HSE06 predicts that an oxygen vacancy adjacent to tungsten incorporated on the hafnium sublattice in monoclinic HfO2 in P2_1/c (charge +2, spin 1, on the O site with 3 Hf at a mean 2.08 Å, about C1 symmetry, nucleus: Hf with 7 O at 2.04 to 2.35 Å, 3.48 Å from the atom with the most spin) (remark: hardly checked against measurements for such a metal; the isotropic part lacks core polarization) has an isotropic ¹⁷⁷Hf hyperfine coupling a of 12.2 MHz and an axial ¹⁷⁷Hf hyperfine coupling b (A∥ = a + 2b) of 0.56 MHz.